| Compound | Space group | Theory | ε_2^inter(3 eV) | ε_2^inter(5 eV) |
|---|---|---|---|---|
| SrIrAl4 | Pmma | r2SCAN | 16 | 7.3 |